Simulation summary

BaCa5As6 [Amm2] by PBEsol -> cell volume per atom 27.2 Å^3/atom
Li2SrPH [Cmcm, No. 63] by vdW-DF-cx -> cell volume per atom 16.3 Å^3/atom
CoPt2 [I4_1/amd, No. 141] by r2SCAN -> cell volume per atom 14.2 Å^3/atom
CuNi2Au3Ag3In6 [R3] by r2SCAN -> cell volume per atom 19.2 Å^3/atom
ScFe4Si2 [P4_2/mnm, No. 136] by PBEsol -> cell volume per atom 12.2 Å^3/atom
Co3Ag2Al [C2/m, No. 12] by PBEsol -> cell volume per atom 13.1 Å^3/atom
Ag6ZnSn2 [Immm, No. 71] by r2SCAN -> cell volume per atom 19.4 Å^3/atom
HgZn4SeTe4 [Cm, No. 8] by PET-OMat-S (machine-learned potential) -> cell volume per atom 29.7 Å^3/atom